Computed values

We ran r2SCAN+rVV10 on orthorhombic Sb2O3 [Cmc2_1] and found that its energy relative to competing phases is 20 meV atom⁻¹.
When monoclinic CsZnSb2 [P2_1/c] is calculated with r²SCAN, the energy relative to competing phases is 46 meV atom⁻¹.
We ran r2SCAN+rVV10 on orthorhombic Zr2Pt3AgSb3 [Imm2] and found that its energy relative to competing phases is 27 meV atom⁻¹.
When hexagonal Ba4(O2)Br6 [P6_3mc] is calculated with r2SCAN+rVV10, the energy relative to competing phases is -10 meV atom⁻¹.